Within rev-vdW-DF2, the (0001) face of Ga2Sb2Te5 (space group P-3m1, no. 164) is found to have a vacuum work function of 5.1 eV.

The (001) face of Rh-Pd compound RhPd2 (space group I4/mmm, no. 139) was studied in RPBE, where its vacuum work function equals 4.7 eV.

The (110) face of platinum germanide (PtGe2) (space group Pnnm, no. 58) was studied in RPBE, where its vacuum work function equals 4.2 eV.

Within r2SCAN, the (100) face of AgSbTe (space group C2/m, no. 12) is found to have a vacuum work function of 4.5 eV.

Within r2SCAN, the (10-11) face of Y-Sc-Al compound YScAl (space group P63/mmc, no. 194) is found to have a vacuum work function of 3.0 eV.

The (100) face of magnesium nickel silicide (MgNiSi2) (space group P21/m, no. 11) (spin-unpolarized) was studied in r2SCAN, where its vacuum work function equals 4.0 eV.

The (0001) surface of TiNb2C2 (space group R-3m) was studied in r2SCAN, where its vacuum work function equals 4.7 eV.

Within r2SCAN, the (311) face of C15 ZrFe2 is found to have a vacuum work function of 3.9 eV.